DFT results

Calculations on Mn2Ni10Al3Ga [Amm2, #38] with DFT (r2SCAN) (remark: doubtful: it includes the strain energy of another functional's geometry) yield an energy of mixing from MnNi5Ga2 and MnNi5Al2 in the I4/mmm structure of -0.911 meV/atom.